DFT results

InGaZnO$_{4}$ (amorphous, low density, 5.53 g/cm³), Zn atom (bonded to 4 O; 3.81 Å from the defect) at an O vacancy holding two H (charge +2; as one H on metal and a hydroxyl; the missing O was bonded to 4 In; nearest metals In at 2.3 Å, In at 2.3 Å, In at 2.3 Å, In at 2.6 Å and Ga at 3.6 Å) / HSE06 on r²SCAN geometries (remark: such values missed their lab check; a learned potential made the glass) / nuclear quadrupole coupling constant C_Q of ⁶⁷Zn: 26.9 MHz